Calculated properties

Q: What does DFT (PBEsol) give for ordered Ca₃As₁.₅P₀.₅ [Cm, #8]?
A: The formation energy from the elements is -1.14 eV per atom.

Q: What does r2SCAN+D3(BJ) give for Br₃ClV [Pmn2₁, #31] (at 2 GPa)?
A: The magnetic moment per atom is 0.20 μ_B/atom.

Task: estimate the DFT (PBEsol) result for AgGaOS [Pc, #7] (P1 configuration, 50% heteroatomic pairs).
Answer: directionally averaged hole effective mass (harmonic mean) 1.251 m_0, median optical transition energy 5.238 eV and ΔE vs. I212121 order 14.01 meV/atom

Q: What does r2SCAN+SOC give for Au₂PRbSe₄ [I222, #23] (+0.75% biaxial strain parallel to (001))?
A: The atomic volume is 29.9 A^3/atom.